DFT results

ZnIrAsO6 (No. 163), Ir-193 Mossbauer data by r2SCAN -> quadrupolar splitting for Ir 0.88 mm/s, principal component of the electric field gradient at the iridium site 5.69 ×10²¹ V/m², asymmetry parameter η of the Ir EFG tensor 0.00
Ba2Rh3IrSn4 (No. 115), Ir-193 Mossbauer data by r2SCAN -> quadrupolar splitting for Ir 0.97 mm/s, principal component of the electric field gradient at the iridium site 6.30 ×10²¹ V/m², asymmetry parameter η of the Ir EFG tensor 0.00
BaPdAu (No. 187), Au-197 Mossbauer data by r2SCAN -> quadrupolar splitting for Au 3.15 mm/s, principal component of the electric field gradient at the gold site 29.7 ×10²¹ V/m², asymmetry parameter η of the Au EFG tensor 0.00
TiFeCo2Ir2Al2 (No. 115), Ir-193 Mossbauer data by r2SCAN -> quadrupolar splitting for Ir -0.91 mm/s, principal component of the electric field gradient at the iridium site -5.15 ×10²¹ V/m², asymmetry parameter η of the Ir EFG tensor 0.97
TiRhPtAu (No. 119), Au-197 Mossbauer data by r2SCAN -> quadrupolar splitting for Au -1.98 mm/s, principal component of the electric field gradient at the gold site -18.7 ×10²¹ V/m², asymmetry parameter η of the Au EFG tensor 0.00
Sr2Pt4AuSn3 (No. 115), Au-197 Mossbauer data by r2SCAN -> quadrupolar splitting for Au 0.51 mm/s, principal component of the electric field gradient at the gold site 4.79 ×10²¹ V/m², asymmetry parameter η of the Au EFG tensor 0.00
Ti4IrZn3 (No. 123), Ir-193 Mossbauer data by r2SCAN -> quadrupolar splitting for Ir -0.04 mm/s, principal component of the electric field gradient at the iridium site -0.25 ×10²¹ V/m², asymmetry parameter η of the Ir EFG tensor 0.00
CaLaAu2Zn2 (P-3m1), 197Au Mössbauer spectrum by r2SCAN -> quadrupolar splitting for Au 3.55 mm/s, principal component of the electric field gradient at the gold site 33.4 ×10²¹ V/m², asymmetry parameter η of the Au EFG tensor 0.00
MgZrIr (No. 62), Ir-193 Mossbauer data by r2SCAN -> quadrupolar splitting for Ir 2.66 mm/s, principal component of the electric field gradient at the iridium site 15.3 ×10²¹ V/m², asymmetry parameter η of the Ir EFG tensor 0.90
Y3Mg3IrCuAu (No. 174), Ir-193 Mossbauer data by r2SCAN -> quadrupolar splitting for Ir 4.12 mm/s, principal component of the electric field gradient at the iridium site 26.7 ×10²¹ V/m², asymmetry parameter η of the Ir EFG tensor 0.00
Rb2NaAuF6 (I4/m), 197Au Mössbauer spectrum by r2SCAN -> quadrupolar splitting for Au -3.96 mm/s, principal component of the electric field gradient at the gold site -37.3 ×10²¹ V/m², asymmetry parameter η of the Au EFG tensor 0.00
VCrIrPt (No. 47), Ir-193 Mossbauer data by r2SCAN -> quadrupolar splitting for Ir 1.05 mm/s, principal component of the electric field gradient at the iridium site 5.98 ×10²¹ V/m², asymmetry parameter η of the Ir EFG tensor 0.95
LaIrGeSi2 (I4mm), 193Ir Mössbauer spectrum by r2SCAN -> quadrupolar splitting for Ir -1.02 mm/s, principal component of the electric field gradient at the iridium site -6.64 ×10²¹ V/m², asymmetry parameter η of the Ir EFG tensor 0.00
Y6IrZn5 (No. 65), Ir-193 Mossbauer data by r2SCAN -> quadrupolar splitting for Ir 0.65 mm/s, principal component of the electric field gradient at the iridium site 4.04 ×10²¹ V/m², asymmetry parameter η of the Ir EFG tensor 0.53
BaAuAl2 (No. 160), Au-197 Mossbauer data by r2SCAN -> quadrupolar splitting for Au 2.81 mm/s, principal component of the electric field gradient at the gold site 26.5 ×10²¹ V/m², asymmetry parameter η of the Au EFG tensor 0.00
TaAuAl (I4mm), 197Au Mössbauer spectrum by r2SCAN -> quadrupolar splitting for Au -0.71 mm/s, principal component of the electric field gradient at the gold site -6.72 ×10²¹ V/m², asymmetry parameter η of the Au EFG tensor 0.00
Pd8AuSe2 (No. 8), Au-197 Mossbauer data by r2SCAN -> quadrupolar splitting for Au 1.14 mm/s, principal component of the electric field gradient at the gold site 10.7 ×10²¹ V/m², asymmetry parameter η of the Au EFG tensor 0.21
Ca3IrZn2 (No. 62), Ir-193 Mossbauer data by r2SCAN -> quadrupolar splitting for Ir 2.01 mm/s, principal component of the electric field gradient at the iridium site 12.5 ×10²¹ V/m², asymmetry parameter η of the Ir EFG tensor 0.50
RuAuZn2 (No. 123), Au-197 Mossbauer data by r2SCAN -> quadrupolar splitting for Au -2.39 mm/s, principal component of the electric field gradient at the gold site -22.6 ×10²¹ V/m², asymmetry parameter η of the Au EFG tensor 0.00
Sr3Cu4Au2 (No. 12), Au-197 Mossbauer data by r2SCAN -> quadrupolar splitting for Au 2.51 mm/s, principal component of the electric field gradient at the gold site 23.6 ×10²¹ V/m², asymmetry parameter η of the Au EFG tensor 0.13
Mn3Pd3Au2 (Cmmm), 197Au Mössbauer spectrum by r2SCAN -> quadrupolar splitting for Au 1.46 mm/s, principal component of the electric field gradient at the gold site 12.2 ×10²¹ V/m², asymmetry parameter η of the Au EFG tensor 0.92
KCeAuS3 (No. 63), Au-197 Mossbauer data by r2SCAN+rVV10 -> quadrupolar splitting for Au -1.94 mm/s, principal component of the electric field gradient at the gold site -18.1 ×10²¹ V/m², asymmetry parameter η of the Au EFG tensor 0.25
Ag5AuF6 (No. 12), Au-197 Mossbauer data by r2SCAN -> quadrupolar splitting for Au -1.50 mm/s, principal component of the electric field gradient at the gold site -14.0 ×10²¹ V/m², asymmetry parameter η of the Au EFG tensor 0.23
Pd2AuAs (No. 63), Au-197 Mossbauer data by r2SCAN -> quadrupolar splitting for Au 0.95 mm/s, principal component of the electric field gradient at the gold site 8.70 ×10²¹ V/m², asymmetry parameter η of the Au EFG tensor 0.43
La2MgIr2Al (No. 72), Ir-193 Mossbauer data by r2SCAN -> quadrupolar splitting for Ir -2.88 mm/s, principal component of the electric field gradient at the iridium site -18.2 ×10²¹ V/m², asymmetry parameter η of the Ir EFG tensor 0.38
Sr2LuIrO6 (No. 14), Ir-193 Mossbauer data by r2SCAN -> quadrupolar splitting for Ir -0.92 mm/s, principal component of the electric field gradient at the iridium site -5.73 ×10²¹ V/m², asymmetry parameter η of the Ir EFG tensor 0.47
Y2ScIrGa3Ge2 (No. 38), Ir-193 Mossbauer data by r2SCAN -> quadrupolar splitting for Ir -0.87 mm/s, principal component of the electric field gradient at the iridium site -5.08 ×10²¹ V/m², asymmetry parameter η of the Ir EFG tensor 0.84
BaIr6Ga12 (R-3m), 193Ir Mössbauer spectrum by r2SCAN -> quadrupolar splitting for Ir -1.61 mm/s, principal component of the electric field gradient at the iridium site -9.40 ×10²¹ V/m², asymmetry parameter η of the Ir EFG tensor 0.84
Cu2AuAlSe4 (No. 121), Au-197 Mossbauer data by r2SCAN -> quadrupolar splitting for Au 0.39 mm/s, principal component of the electric field gradient at the gold site 3.66 ×10²¹ V/m², asymmetry parameter η of the Au EFG tensor 0.00
La4Ir2Ag (No. 166), Ir-193 Mossbauer data by r2SCAN+rVV10 -> quadrupolar splitting for Ir -0.47 mm/s, principal component of the electric field gradient at the iridium site -3.07 ×10²¹ V/m², asymmetry parameter η of the Ir EFG tensor 0.00
Hf4IrGa3 (Pmm2), 193Ir Mössbauer spectrum by r2SCAN -> quadrupolar splitting for Ir -3.70 mm/s, principal component of the electric field gradient at the iridium site -22.4 ×10²¹ V/m², asymmetry parameter η of the Ir EFG tensor 0.67
SrPtAuBi2 (No. 11), Au-197 Mossbauer data by r2SCAN+rVV10 -> quadrupolar splitting for Au -0.61 mm/s, principal component of the electric field gradient at the gold site -5.35 ×10²¹ V/m², asymmetry parameter η of the Au EFG tensor 0.71